The etch step (*Si)3SiF + H2O(g) + H2O(g) → (*Si)3Si(OH) + HF(g) + H2O(g) (H2O replacing F, with a second H2O as the proton's relay) on Si(111), with one F on each top Si atom (1.15 nm² cell) was studied in HSE06-D3(BJ)//r2SCAN+rVV10 (remark: not checked against measurements), where its co-adsorption energy of both molecules before reaction (negative if bound) equals -0.68 eV, its reaction energy (from the separated reactants to the separated products) equals 0.23 eV, its reaction energy (from the separated reactants to the adsorbed products, before desorption) equals -0.50 eV and its desorption energy of both gaseous products equals 0.73 eV. Within rev-vdW-DF2//r2SCAN+rVV10, the etch step (*NH)(*O)2SiF + HF(g) + HF(g) → (*NH)(*O)SiF2 + *OH + HF(g) (HF breaking the Si-O back bond, with a second HF as the proton's relay; NH in place of one of the site's O neighbours) on α-cristobalite SiO2(101) slab terminated by 4.9 single Si–OH groups per nm² of surface (1.63 nm² surface cell) (remark: not checked against measurements) is found to have a co-adsorption energy of both molecules before reaction (negative if bound) of -1.16 eV, a reaction energy (from the separated reactants to the separated products) of 0.22 eV, a reaction energy (from the separated reactants to the separated products, at the best site found) of -0.33 eV and a reaction energy (from the separated reactants to the adsorbed products, before desorption) of -0.24 eV.